Calculated properties

Q: What does DFT (PBEsol) give for the point defect V(Si)[0] (site 1 of 2) in orthorhombic SnGeSi₂O₈ (space group Imm2, orthorhombic) (36 atoms/cell) (remark: doubtful: the moment doesn't fit the electron count, so bands are partly filled on this k-mesh)?
A: The net spin magnetization integrated over the cell is 3.778 μB and the maximum atom-resolved spin moment is 0.446 μB.

Q: What does DFT (PBEsol) give for the point defect V(Zn)[0] (site 2 of 2) in monoclinic MgZn₂O₃ (space group C2/m, monoclinic) (24 atoms/cell)?
A: The net spin magnetization integrated over the cell is 1.966 μB and the maximum atom-resolved spin moment is 0.118 μB.

Q: What does vdW-DF-C09 give for a neutral Bi vacancy (site 1 of 2) in PbBi2TiO6 (space group R3) (30-atom cell) (remark: doubtful)?
A: The net spin magnetization integrated over the cell is 0.000 μB and the maximum atom-resolved spin moment is 0.000 μB.

Q: What does DFT (PBEsol) give for the point defect Sb(Pb) in altaite (PbTe) (25% Sb doping) (remark: doubtful)?
A: The net spin magnetization integrated over the cell is 0.152 μB and the maximum atom-resolved spin moment is 0.064 μB.

Task: estimate the DFT (PBEsol) result for the point defect V(Ga)[0] in trigonal InGaAlN₃ (space group P3m1, trigonal) (24-atom supercell, -1.5% in-plane biaxial strain, (0001)-oriented in the ordered crystal's frame) (remark: doubtful: the moment doesn't fit the electron count, so bands are partly filled on this k-mesh).
Answer: net spin magnetization integrated over the cell 2.623 μB and maximum atom-resolved spin moment 0.639 μB

Task: estimate the r2SCAN meta-GGA result for a neutral Cl vacancy in RbNiCl3 (space group P63/mmc) (30-atom cell) (remark: not the ground state).
Answer: net spin magnetization integrated over the cell 11 μB and maximum atom-resolved spin moment 1.575 μB

Q: What does PBEsol+U give for the point defect Mn(Cu) (site 1 of 2) in kesterite-type Cu₂ZnGeSe₄ (25% Mn doping) (remark: doubtful: the moment doesn't fit the electron count, so bands are partly filled on this k-mesh)?
A: The net spin magnetization integrated over the cell is 4.268 μB and the maximum atom-resolved spin moment is 4.299 μB.

Task: estimate the DFT (PBE) result for a neutral O vacancy (next to 1 Ti) in Ba2TiSnO6 (space group Amm2) (30-atom cell) (remark: doubtful).
Answer: net spin magnetization integrated over the cell 0.000 μB

Task: estimate the DFT-LDA result for the point defect B(C) in a sheet of C (3.12% B doping) (remark: doubtful: the k-mesh, or the interpolation on it, may be too coarse).
Answer: net spin magnetization integrated over the cell 0.479 μB and maximum atom-resolved spin moment 0.012 μB

Q: What does DFT (PBE) give for a neutral Sc vacancy (site 1 of 4) in Sc6AlInN8 (space group P2/m) (32-atom cell) (remark: doubtful: the moment doesn't fit the electron count, so bands are partly filled on this k-mesh)?
A: The net spin magnetization integrated over the cell is 0.888 μB and the maximum atom-resolved spin moment is 0.070 μB.

Q: What does DFT (PBE) give for the point defect V(Zn)[0] in rhombohedral ordered Mg₀.₆Zn₀.₄O (space group R3̄m, rhombohedral) (40 atoms/cell)?
A: The net spin magnetization integrated over the cell is 1.987 μB and the maximum atom-resolved spin moment is 0.236 μB.

Task: estimate the DFT (PBE) result for La substituting for Sr in BaSrSbVO6 (space group F-43m) (1 in 4).
Answer: net spin magnetization integrated over the cell 9.002 μB and maximum atom-resolved spin moment 1.948 μB